Calculated properties

Co(NO)* → Co* + NO* on the Co/Si-terminated CoSi(100) surface / rev-vdW-DF2 (remark: this method missed its lab check; an earlier saddle may be higher) / activation energy from the adsorbed reactant: 0.75 eV
[Ru(C3H4N2)(H2O)5]³⁺ in aqueous solution, octahedral, doublet, ligand bound by 1 ring N, protonated at ring N; ligand, in any protonation state: pyrazole / B3LYP-D4/C-PCM with no outer waters / largest harmonic wavenumber: 3787 cm-1
surface reaction CHCCH_ads → CHC_ads + CH_ads over Ru(10-11) / optB88-vdW//rev-vdW-DF2 (remark: the same calculation in rev-vdW-DF2 missed its lab check; no saddle, as the path falls straight to the products) / forward barrier on the proposed reaction coordinate, measured from the adsorbed reactant: 0.80 eV
adsorbate-free Mo (110) facet, B atom (in BCl; bonded to Cl, and to 4 Mo of the surface) of reacted BCl3 (split into BCl (on Mo) and 2 × Cl (on Mo)), adsorbed at an areal density of 0.89/nm² / r2SCAN on r2SCAN+rVV10 geometries (remark: other products may be lower) / B Bader charge (ground state): 0.12 e / Q_Bader of B (final state, incl. core-hole charge): -0.73 e / number of electrons gained by the adsorbate on core-hole formation from Bader analysis, which overestimates the charge transfer: 1.39
4H-SiC in P63mc, No. 186, Au_Si, at the h site of Si, total magnetic moment 2 μ_B for q = +1 and 3 μ_B for q = 0 / HSE06 hybrid DFT (remark: such values missed their lab check) / luminescence band width at 0 K for capture of an electron by the defect with charge +1: 0.33 eV
Se vacancy near the interface of amorphous HfO2 on monolayer WSe2, 1.6 Å from interface 1 on the monolayer WSe2 side, 3-fold W-coordinated site / HSE06+D3(BJ) (remark: one site in one model; this method missed its lab check) / effective electron correlation energy, U_eff, of the defect in charge state -1: 0.53 eV
interstitial H near the Si0.75Ge0.25/Si(001) interface, with the Si0.75Ge0.25 pseudomorphic, in Si0.75Ge0.25, 8.3 Å from interface 1, bonds to 2 Si in charge state +1, to 1 Si in charge state -1 / HSE06 hybrid DFT (remark: one site in one model; a metastable level; this method missed its lab check) / ε_vert(+1→0) − E_VBM(Si0.75Ge0.25): 0.75 eV / E_relax after vertical transition (+1 → 0): 0.05 eV / ε_vert(0→+1) − E_VBM(Si0.75Ge0.25): 0.66 eV / E_relax after vertical transition (0 → +1): 0.05 eV / configuration-coordinate difference ΔQ between the +1 and 0 charge states: 0.9 amu^½ Å
wurtzite AlN with Mg on 16.7% of the cation sites and Hf on 16.7% of the cation sites, stress-free, one quasi-random Al32Mg8Hf8N48 cell, lowest unconstrained path found for polarization reversal in 48 formula units / GGA-PBEsol (remark: not checked against measurements) / switching barrier E_b: 60.6 meV per formula unit
amorphous indium zinc oxide with an atomic In:Zn ratio of 1:3, O atom (bonded to 2 In and 2 Zn; 3.28 Å from the defect) at an O vacancy (charge +2; the missing O was bonded to 3 In and 1 Zn; nearest metals Zn at 1.7 Å, In at 2.6 Å, In at 2.7 Å, In at 2.8 Å and Zn at 3.2 Å) / HSE06 on r2SCAN geometries (remark: such values missed their lab check; a learned potential made the glass; includes a lasting rearrangement of the glass; the sign means little, as η is near 1) / ¹⁷O C_Q: 2.39 MHz
a-Si3N4 with 4.3 NH2/nm² and 4.3 NH/nm², MoO2Cl2 adsorbed on a full inhibitor layer of trichloro(propyl)silane (bound by Si(nPr)Cl3 + H* → SiC3H7Cl2* + HCl; 2.6 per nm²), 1.16 nm² supercell / transition-state theory on r2SCAN+rVV10 (remark: not checked against measurements; one patch of a glass that a learned potential made; the slab has a lower form; with estimated vibrations) / common logarithm of k_des in s⁻¹ for the molecularly adsorbed species leaving intact at 250 °C: 12.4
reaction of adsorbed RuCl4 with adsorbed Al to form adsorbed RuCl3 and adsorbed AlCl on the Al-terminated (100) facet of RuAl / RPBE//rev-vdW-DF2 (remark: this method puts whole depositions too far uphill; a bond is so stretched that an adsorbate may be little more than its pieces) / surface reaction energy ΔE, each adsorbate in its own cell: -0.24 eV
clean (001)-oriented C54 TiSi2 surface, surface Si atom (bonded to 2 Si and 3 Ti, and to O of the adsorbate; 0.1 Å above the adsorbate-free surface's top heavy atom) beside reacted N2O (split into N2 (on Ti) and O (on Si and Ti)), adsorbed at an areal density of 0.64/nm² / r2SCAN on r2SCAN+rVV10 geometries (remark: the thin slab distorts; the surface is metastable, as it has a lower form; other products may be lower) / Si Bader charge (ground state): 0.45 e / Q_Bader of Si (final state, incl. core-hole charge): -0.02 e
aqueous SiCl2(OH)-Cl + F⁻ reaction (Si–Cl scission), 3 additional explicit water molecules, 1 M etchant, associative mechanism / LC-ωPBE-D3(BJ)/SMD//B3LYP-D4 (remark: this method missed its lab check) / Gibbs energy of activation at 25 °C taken as the largest increase from the reactants or any preceding minimum: 42.5 kJ/mol / base-10 logarithm of the per-bond Eyring rate in s⁻¹ at 25 °C and an etchant concentration of 1 mol L⁻¹: 5.4
formation of cyclo[C(CHC)CHCHCHCH]* and H* from cyclo[C(CHCH)CHCHCHCH]* on the Ir(111) facet / rev-vdW-DF2 (remark: not checked against measurements) / surface reaction energy ΔE, each adsorbate in its own cell: 0.06 eV
gaseous TiCl3⁺, singlet, cation of: titanium trichloride / ωB97X-D3(BJ) / Ti–Cl distance (center to ligand): 2.095 Å / smallest Cl–Ti–Cl bond angle: 112 ° / widest Cl–Ti–Cl angle: 113 °
zinc-blende GaAs in F-43m, O on As's site / r2SCAN with HSE06 band edges (remark: a charge may not be stable; such peaks were too low in GaN; this method missed its lab check on levels) / PL peak position for radiative hole capture by the 0 charge state: 0.50 eV